crystal, system, functional, remark, result
layer of adsorbed CH on silicon-terminated CoSi2 (111), supercell area of 1.12 nm², r2SCAN+rVV10//rev-vdW-DF2, not checked against measurements; the surface itself rearranges; lies above a mixture of thinner and denser layers in rev-vdW-DF2, "E_form per adsorbate (mean, 3.6 nm⁻², reference states CH4(g), H2(g)) 1.73 eV; E_form per adsorbate (mean, 5.4 nm⁻², reference states CH4(g), H2(g)) 1.67 eV"
adlayer of dmap on Al-terminated θ-CuAl2(001), "1.46 nm² cell, dmap: 1-dimethylamino-2-propoxide", optB88-vdW//rev-vdW-DF2, "not checked against measurements; the surface itself rearranges; may be far too high, as forms that rebuild the surface were set aside", "adlayer energy of formation normalised per adsorbate, 4.8 adsorbates per nm², reference gases CH4, H2O, NH3 and H2 3.17 eV"
CH/Mo(321), supercell area of 1.11 nm², rev-vdW-DF2, the surface itself rearranges, "E_form per adsorbate (mean, 9.0 nm⁻², reference states CH4(g), H2(g)) 0.44 eV; E_form per adsorbate (mean, 10.8 nm⁻², reference states CH4(g), H2(g)) 0.45 eV; E_form per adsorbate (mean, 12.6 nm⁻², reference states CH4(g), H2(g)) 0.77 eV"
an adlayer of SiH on Si-terminated hexagonal MoSi2(10-11), 1.07 nm² cell, rev-vdW-DF2, not checked against measurements, "E_form per adsorbate (mean, 0.9 nm⁻², reference states SiH4(g), H2(g)) -0.89 eV; E_form per adsorbate (mean, 3.7 nm⁻², reference states SiH4(g), H2(g)) -0.79 eV; E_form per adsorbate (mean, 5.6 nm⁻², reference states SiH4(g), H2(g)) -0.62 eV; E_form per adsorbate (mean, 7.5 nm⁻², reference states SiH4(g), H2(g)) -0.54 eV; E_form per adsorbate (mean, 9.4 nm⁻², reference states SiH4(g), H2(g)) -0.43 eV; E_form per adsorbate (mean, 11.2 nm⁻², reference states SiH4(g), H2(g)) -0.34 eV"